Ta2N (space group P-31m), Bi at the Ta position (BiTa), 1 of 18 replaced by r²SCAN+SOC -> substitutional energy 5.66 eV
Hf4BN3 (space group Pm-3m) by r2SCAN meta-GGA -> lattice parameter a 4.591 angstrom
InZn4Cu5 (space group P4/mmm) by HSE06 hybrid DFT -> near-Fermi-level density of states (DOS, window half-width ≈ 0.4 eV) 0.187 states/eV per atom
Ag2CuSbTe4 (space group I-42m), (100) surface, 15.5 Å film by DFT (PBEsol) -> surface energy per unit area 0.43 J/m²
PdNiGe (space group P4/nmm), Cd substituting for Ni, 1 in 8 by DFT (PBEsol) -> near-Fermi-level density of states (DOS, window half-width ≈ 0.4 eV) 0.377 states/eV per atom
beta-NaFeO2-type MgSiN2, Se at the N position (SeN) (site 2 of 2), with 3.12% selenium by WC -> M_tot per cell 1 μB, largest atomic spin magnetic moment 0.318 μB
ZnRu2La2 (space group C2/m) by r2SCAN meta-GGA -> near-Fermi-level density of states (DOS, window half-width ≈ 0.4 eV) 0.678 states/eV per atom
Ga2B5N6As (space group Cm), Cd at the Ga position (CdGa) (3-fold site), 1 of 6 replaced by DFT (PBEsol) (remark: doubtful) -> substitutional energy 2.32 eV